Calculated properties

Ta5SiSb2(101) slab (No. 140) by r²SCAN+rVV10 => E_vac − EF 4.33 eV
Pd5Cu2In2 (Cmcm), (100) surface by r²SCAN => E_vac − EF 4.52 eV
YRe2SiC(112) slab (No. 63) by r²SCAN => E_vac − EF 4.20 eV
YMnCo4(110) slab (No. 119) by r²SCAN => E_vac − EF 4.03 eV
PrW2Si2C (P4/mmm), (001) surface by r²SCAN => E_vac − EF 2.86 eV
Ta3Ru(103) slab (No. 123) by r²SCAN => E_vac − EF 4.25 eV
Ti3Be4C5 (R-3m), (01-18) surface by r²SCAN => E_vac − EF 4.18 eV
NaGeTe2(100) slab (No. 10) by r²SCAN => E_vac − EF 3.69 eV
Mg5ZnGa2(101) slab (No. 140) by r²SCAN => E_vac − EF 3.73 eV
HfTaP2(10-13) slab (No. 194) by r²SCAN => E_vac − EF 3.81 eV
Bi2Sb(103) slab (No. 139) by r²SCAN+rVV10 => E_vac − EF 4.32 eV
YZnSi (P63/mmc), (11-24) surface by r²SCAN => E_vac − EF 3.78 eV